Computed values

When Ba2Ag2AsSb (space group P-6m2) is calculated with HSE06, the computed band gap is 0.40 eV.
When La2BiS (space group R-3m) is calculated with PET-OMat-S (machine-learned potential), the formation energy is -1.54 eV/atom.
We ran r2SCAN+SOC on the (110) surface of Cs2AgRhF6 (space group Fm-3m) (12.4 Å film) (remark: doubtful: it includes the strain energy of another functional's geometry) and found that its surface energy is 0.43 J/m2.
When a Rb2SrSn2Se4(100) slab (space group C2/m) (slab thickness = 7.9 Å) is calculated with PBEsol, the electron affinity is 3.22 eV.
When a K4HgP2(11-20) slab (space group R-3m) (slab thickness = 5.6 Å) is calculated with PBE0@PBE, the ionization potential is 2.94 eV.
We ran HSE06 on a Mn2ZnGa(110) slab (space group Fm-3m) (slab thickness = 8.3 Å) and found that its computed band gap is 0.00 eV.
When a GaAlGe(110) slab (space group F-43m) (slab thickness = 4.4 Å) is calculated with r²SCAN, the surface energy is 0.75 J/m2.
When La3Ti2N6 (space group I4/mmm) is calculated with LDA (remark: doubtful: it includes the strain energy of another functional's geometry), the formation energy is -1.77 eV/atom.
When a nickel disulfide(100) slab (space group Pnnm) (slab thickness = 18.1 Å) is calculated with r2SCAN+rVV10, the computed band gap is 0.00 eV. Measurements on bulk NiS2 (pyrite, Pa-3) find a band gap of 0.3 eV.
When iodine at the tellurium position (I_Te) (6-fold site) in Te4O9 (space group R-3) (1/8 substitution) is calculated with rev-vdW-DF2, the substitution energy is 2.98 eV.
When the (110) surface of BaCrO4 (space group I41/amd) (5.6 Å film) is calculated with HSE06, the electron affinity is 3.46 eV.
When MgYGe (space group I4/mmm) is calculated with r²SCAN, the lattice constant a is 4.181 Å, the lattice constant c is 15.26 Å, the density is 4.627 g/cm³, the mean distance to the nearest neighbour is 2.950 Å and the shortest distance between two atoms is 2.933 Å.
When Pt substituting for Sn in rutile SnO2 (space group P42/mnm) (1 in 8) is calculated with HSE06 (remark: doubtful: it includes the strain energy of another functional's geometry), the substitution energy is 3.71 eV.
We ran PBEsol on antimony at the arsenic position (Sb_As) in Th3P4-type Np3As4 (1/16 substitution) and found that its lattice constant a is 8.395 Å, its mean distance from the doped site to its 9 nearest neighbours is 3.047 Å and its change in volume per atom is 1.494 %.
We ran HSE06 on Cd2BiSbO6 (space group R3) and found that its computed band gap is 2.87 eV.
When Mn4ZnGaC2 (space group P-6m2) is calculated with r²SCAN (remark: doubtful), the volume is 11.3 Å³/atom.
We ran LDA on the (001) surface of CdTe (space group Pnma) (7.7 Å film) (remark: doubtful: the cells may differ in a second way, such as a distortion that only some of them made, so their differences needn't come from the stated change) and found that its ionization potential is 5.73 eV. Experiment gives CdTe (F-43m) an ionisation energy of 5.8 eV.
When a HgAsP(11-20) slab (space group R3m) (slab thickness = 8.7 Å) is calculated with PBEsol, the electron affinity is 4.47 eV.
We ran LDA on a (0001)-cut slab of hafnium disilicide (approx. thickness 11 Å, Nb instead of the outermost Hf) and found that its work function is 4.36 eV.
When S substituting for B in HfB2 (space group P-3m1) (1 in 36) is calculated with PBEsol, the substitution energy is 4.69 eV.
When Cd3ZnSSe3 (space group Amm2) is calculated with PET-OMat-S+D3(BJ) (machine-learned potential), the bulk modulus is 53 GPa.
When iridium at the lead position (Ir_Pb) in lead dioxide (space group Pnma) (1/8 substitution) is calculated with r2SCAN+SOC, the density of states within about 0.4 eV of the Fermi level is 0.092 states/eV per atom.
When bismuth at the hafnium position (Bi_Hf) in ScHfN2 (space group P4/mmm) (1/8 substitution) is calculated with PBEsol, the density of states within about 0.4 eV of the Fermi level is 0.208 states/eV per atom.
When ZrTeSe4 (space group P2/m) is calculated with rev-vdW-DF2, the shear modulus (Hill average) is 20.42 GPa, the Young's modulus (Hill average) is 50.41 GPa and the Poisson's ratio (Hill average) is 0.234.
We ran r²SCAN on a Mg3La4Co2(110) slab (space group P2/m) (slab thickness = 9.9 Å) and found that its mean distance to the nearest neighbour is 2.601 Å, its distance between the film's outermost nuclei is 9.415 Å and its shortest distance between two atoms is 2.163 Å.
When gallium at the tin position (Ga_Sn) (site 1 of 2) in AuAg12Sn3 (space group Amm2) (1/6 substitution) is calculated with r2SCAN+SOC (remark: doubtful: it includes the strain energy of another functional's geometry), the substitution energy is -0.01 eV.
When a (10-10)-cut slab of Ca2Cu3 (approx. thickness 11 Å, Sr instead of the outermost Ca) is calculated with PBEsol (remark: doubtful), the density of states within about 0.2 eV of the Fermi level is 0.627 states/eV per atom.
We ran HSE06 on a Mg2Zn3Se2Te3(11-20) slab (space group R3m) (slab thickness = 6.4 Å) and found that its mean distance to the nearest neighbour is 2.550 Å, its distance between the film's outermost nuclei is 4.980 Å and its shortest distance between two atoms is 2.415 Å.
We ran MS1 on TiTa6W5 (space group Immm) and found that its density of states within about 0.4 eV of the Fermi level is 0.885 states/eV per atom.
We ran HSE06 on Na3LiNpO5 (space group Cm) and found that its magnetic moment is 0.10 μB/atom.
When an InGa3P3As(11-20) slab (space group R3m) (slab thickness = 7.9 Å) is calculated with HISS, the computed band gap is 2.11 eV.
We ran LDA on a Sn4SbP2(10-11) slab (space group R-3m) (slab thickness = 10.5 Å) (remark: doubtful: it includes the strain energy of another functional's geometry) and found that its surface energy is 0.65 J/m2.